polar orthorhombic (space group No. 29) ZrO₂ co-substituted with Gd (6.25% of cation sites) and Ti (3.12% of cation sites) plus compensating O-site vacancies (1.56% of O sites), no applied stress, one SQS realization with cell contents Zr₂₉Gd₂TiO₆₃ by HSE06 on r2SCAN+rVV10 geometries (remark: not checked against measurements; 4f levels left out) -> calculated band gap (counting any defect levels) 4.4 eV
amorphous SiO2 with 4.1 OH per nm², carrying the product of Ru(chd)(CO)3 → Ru(chd)(CO)2* + CO, reaction Ru(chd)(CO)2* + H2 → RuH(CO)2(chd·H)*, in-plane cell area 1.45 nm², pressure of the gas 10 Pa by transition-state theory on HSE06-D3(BJ)//r2SCAN+rVV10 (remark: not checked against measurements; one patch of a glass that a learned potential made; the precursor's own reaction is doubtful; the product can fall back, so it assumes a further step that takes 1 s; the slab has a lower form; with estimated vibrations) -> log10 of the net rate per site in s⁻¹, ignoring competing reactions (150 °C) -13.9, log10 of the net rate per site in s⁻¹, ignoring competing reactions (250 °C) -11.0, log10 of the net rate per site in s⁻¹, ignoring competing reactions (350 °C) -10.7, log10 of the net rate per site in s⁻¹, ignoring competing reactions (450 °C) -10.9
PSG with a cation fraction P/(P + Si) of 1/9 (model Si₃₂P₄O₇₄), one CO2 molecule, static, min.-energy site, 1 cell, d(center–nearest atom) = 2.98 Å in pristine glass, min. contact d(C···O) = 2.97 Å by r2SCAN+rVV10 (remark: the glass is a bond-switching model) -> harmonic wavenumber of the guest with the glass held still (7th highest mode) 70 cm-1, harmonic wavenumber of the guest with the glass held still (8th highest mode) 60 cm-1, harmonic wavenumber of the guest with the glass held still (9th highest mode) 40 cm-1
wurtzite AlN in which Be replaces 8.33% of the cations and O replaces 8.33% of the anions, cell and ions relaxed to zero stress, one Al₄₄Be₄N₄₄O₄ SQS cell, single ferroelectric domain by DFT-PBEsol (remark: not checked against measurements) -> elastic constant C11 335 GPa, elastic constant C12 112 GPa, elastic constant C13 95 GPa, elastic constant C33 342 GPa, elastic constant C44 106 GPa
aqueous cleavage of the Si-N bond of Si(NH2)2(OH)-NHSiH3 (a cluster model of silicon nitride) by acetic acid, 3 additional explicit water molecules, 1 M etchant, associative mechanism by PBE0-D3(BJ)/SMD//B3LYP-D4 (remark: this method missed its lab check) -> Gibbs energy of the seventh transition state relative to the separated reactants (Si-N breaks, 25 °C) 17.4 kJ/mol, Gibbs energy of the product complex relative to the separated reactants (25 °C) -49.7 kJ/mol
amorphous Si₃N₄ (4.3 NH₂ and 4.3 NH per nm²) with MoO₂Br₂ chemisorbed at a surface N-H site as N-MoO₂Br* after loss of HBr, H2 adsorbed, A = 1.16 nm² per cell by transition-state theory on rev-vdW-DF2//r2SCAN+rVV10 (remark: not checked against measurements; one patch of a glass that a learned potential made; the precursor's own reaction is doubtful; the slab has a lower form) -> Arrhenius activation energy of molecular desorption (250 °C) 0.02 eV, log10 of the rate constant of molecular desorption in s⁻¹ (150 °C) 12.6, log10 of the rate constant of molecular desorption in s⁻¹ (250 °C) 12.7, log10 of the rate constant of molecular desorption in s⁻¹ (350 °C) 12.7, log10 of the rate constant of molecular desorption in s⁻¹ (450 °C) 12.7
Al₂Sc [#227], Scᵢ defect, after kicking one aluminum atom out of its site by r2SCAN + dilute-defect thermodynamics (remark: not checked against measurements) -> effective formation energy at low temperature (stoichiometric crystal) 4.74 eV
gas-phase dissociation SiMeBr⁻ → SiBr⁻ + CH3 by ωB97M-V//ωB97X-D3(BJ) (remark: not checked against measurements) -> dissociation energy at 0 K 2.80 eV
elementary step CH₂N* + * → CH₂* + N* on Mo₅Si₃(110) with Si termination by RPBE//rev-vdW-DF2 -> activation barrier from the adsorbed reactant 1.41 eV
zinc blende InP [#216] by DFT (r2SCAN) -> top of the phonon bands (216-site supercell, without LO-TO splitting) 341 cm-1
the gas-phase dissociative electron attachment e⁻ + RhCp(NMe3) → Rh(NMe3) + Cp⁻ by ωB97M-V//ωB97X-D3(BJ) (remark: not checked against measurements) -> thermochemical threshold energy at 0 K 1.57 eV
polar orthorhombic ZrO₂, vanadium substituting for zirconium by DFT (r2SCAN) -> Bader charge of the V atom (defect charge +1) 2.36 e, Bader charge of the V atom (defect charge 0) 2.19 e, Bader charge of the V atom (defect charge -1) 1.96 e, Bader charge of the V atom (defect charge -2) 1.59 e